Simulation summary

Cd substituting for Nb (site 1 of 3) in BaNb7O9 in P4/mmm (1 in 14) was studied in r2SCAN (remark: doubtful), where its density of states within about 0.4 eV of the Fermi level equals 0.228 states/eV per atom.

A Tl_La (q = 0) center in Hg2LaTl in Fm-3m, cubic (calculated in a cell of 32 atoms) was studied in PBEsol, where its density of states within about 0.4 eV of the Fermi level equals 0.424 states/eV per atom.

Within HSE06, AlPd3Sc2 in P-3m1, trigonal is found to have a density of states within about 0.4 eV of the Fermi level of 0.428 states/eV per atom.

Within HISS, a S_N center (next to 3 Mo and 3 Ru) in Mo2N4RuTi in P-3m1, trigonal (sublattice concentration 1/16) is found to have a density of states within about 0.4 eV of the Fermi level of 0.292 states/eV per atom.

Within r²SCAN+SOC, a Zn_Ag center in AgIn2Sc3 in P-3m1, trigonal (sublattice concentration 1/6) is found to have a density of states within about 0.4 eV of the Fermi level of 0.728 states/eV per atom.

Within PBEsol, BaGe2Sn2 in I4/mmm, tetragonal is found to have a density of states within about 0.4 eV of the Fermi level of 0.392 states/eV per atom.

Al substituting for Zn in Ca3Pt7Zn2 in C2/m (1 in 6) was studied in PBEsol, where its density of states within about 0.4 eV of the Fermi level equals 0.498 states/eV per atom.

A Hg_Ga center in As3GaHf2 in P-4m2, tetragonal (sublattice concentration 1/8) was studied in PBEsol, where its density of states within about 0.4 eV of the Fermi level equals 0.343 states/eV per atom.

Within optB88-vdW, a Hf_Zr center in Al3FeSi2Zr3 in P-62m, hexagonal (with 11.1% hafnium) is found to have a density of states within about 0.4 eV of the Fermi level of 0.639 states/eV per atom.

Within r2SCAN, Ba3Sc2BiO9 in P-3m1 is found to have a density of states within about 0.4 eV of the Fermi level of 0.593 states/eV per atom.

A P_N center (site 1 of 2) in N4Sc5 in R-3m, rhombohedral (with 25% phosphorus) was studied in HLE17, where its density of states within about 0.4 eV of the Fermi level equals 0.395 states/eV per atom.

A V_As (q = 0) center in AsBiTe2Y4 in P2/m, monoclinic (calculated in a cell of 32 atoms) was studied in PBEsol, where its density of states within about 0.4 eV of the Fermi level equals 0.443 states/eV per atom.

Within r²SCAN+rVV10, B2Co5Ti3 in P4/mbm, tetragonal is found to have a density of states within about 0.4 eV of the Fermi level of 0.589 states/eV per atom.

Within MS-B86bl, an Ag_Rh center in MoNbRhTa in F-43m, cubic (sublattice concentration 1/8) is found to have a density of states within about 0.4 eV of the Fermi level of 0.838 states/eV per atom.

Within PBEsol, Li substituting for Pd in Pd in Fm-3m (1 in 27) is found to have a density of states within about 0.4 eV of the Fermi level of 1.572 states/eV per atom.

Within PBEsol, a Ge_Al center (next to 4 Ag and 8 Al) in AgAl3Ni in I4mm, tetragonal (sublattice concentration 1/15) is found to have a density of states within about 0.4 eV of the Fermi level of 0.409 states/eV per atom.

Within HSE06, Nb2Pb3Sn in Fdd2, orthorhombic is found to have a density of states within about 0.4 eV of the Fermi level of 0.435 states/eV per atom and an energy of mixing from NbSn2 and NbPb2 in the Fddd structure of 8.484 meV/atom.

Within LDA, a V_Sn (q = 0) center in Bi2CdSn in I-42d, tetragonal (calculated in a cell of 32 atoms) is found to have a density of states within about 0.4 eV of the Fermi level of 0.469 states/eV per atom.

Within optPBE-vdW, CuO3Sr2 in Immm, orthorhombic is found to have a density of states within about 0.4 eV of the Fermi level of 0.130 states/eV per atom.

Within HISS, a neutral Co-on-Ni antisite (10-fold site) in YCo4Ni8 in C2/m (26-atom cell) is found to have a density of states within about 0.4 eV of the Fermi level of 0.196 states/eV per atom, a spin polarisation near the Fermi level of 9.71 %, a net spin moment of the cell of 28.48 μB and a largest spin moment on one atom of 2.150 μB.

Within LDA, a Ni_Ge center in hexagonal GeMn3 (sublattice concentration 1/6) is found to have a density of states within about 0.4 eV of the Fermi level of 1.151 states/eV per atom, a spin polarisation near the Fermi level of -12.46 %, a net spin moment of the cell of 54.76 μB and a largest spin moment on one atom of 3.297 μB.

A Sb_Sn center (site 3 of 3) in ordered Sn0.25Si0.75 in Pm, monoclinic (sublattice concentration 1/6) was studied in TASK, where its density of states within about 0.4 eV of the Fermi level equals 0.182 states/eV per atom.

Within HISS, Ca4InZn3 in I4/mmm, tetragonal (remark: doubtful) is found to have a density of states within about 0.4 eV of the Fermi level of 0.501 states/eV per atom.

Within r²SCAN+D4, Au substituting for Zn (site 3 of 5) in Ba2AgZn7 in P-4m2 (1 in 28) is found to have a density of states within about 0.4 eV of the Fermi level of 0.572 states/eV per atom.

Within PBEsol, a Sb_Te center (next to 4 Ag and 2 Bi) in Ag3BiTe4 in C2/m, monoclinic (sublattice concentration 1/12) is found to have a density of states within about 0.4 eV of the Fermi level of 0.430 states/eV per atom.

Within r2SCAN, a V_Ag (q = 0) center (site 2 of 2) in Ag3CuPd12 in P4/mmm, tetragonal (calculated in a cell of 32 atoms) is found to have a density of states within about 0.4 eV of the Fermi level of 0.940 states/eV per atom.

Nb7Rh in R-3m, rhombohedral was studied in r²SCAN+SOC, where its density of states within about 0.4 eV of the Fermi level equals 0.859 states/eV per atom.

A Zn_Al center in AlCuPt2 in P4/mmm, tetragonal (sublattice concentration 1/8) was studied in HISS, where its density of states within about 0.4 eV of the Fermi level equals 0.173 states/eV per atom.

Within r2SCAN, MnIn2SnO6 in R-3 (remark: not the ground state) is found to have a density of states within about 0.4 eV of the Fermi level of 0.135 states/eV per atom, a spin polarisation near the Fermi level of 98.73 % and a largest spin moment on one atom of 4.405 μB.

Within LDA, a V_Fe (q = 0) center (site 2 of 2) in AlFe6Ge in P-6m2, hexagonal (calculated in a cell of 24 atoms) is found to have a density of states within about 0.4 eV of the Fermi level of 0.919 states/eV per atom, a spin polarisation near the Fermi level of -33.97 %, a net spin moment of the cell of 36.61 μB and a largest spin moment on one atom of 2.268 μB.

Within r²SCAN-L, Au2Cu16Pt3Zn3 in C2, monoclinic (pair in the far arrangement) is found to have a density of states within about 0.4 eV of the Fermi level of 0.335 states/eV per atom.

An Ag_Rh center (8-fold site) in NiRh3Zn4 in P4/mmm, tetragonal (sublattice concentration 1/12) was studied in HSE06 (remark: doubtful), where its density of states within about 0.4 eV of the Fermi level equals 0.305 states/eV per atom.